PET-MAD-S 1.6 (machine-learned potential) predicts that Al2 As1 Sb1 in P3m1, no. 156 has a ΔEf of -0.39 eV per atom.

DFT-PBEsol gives Zn2Cd3S4Te in I-4m2 a ΔEf of -0.60 eV per atom.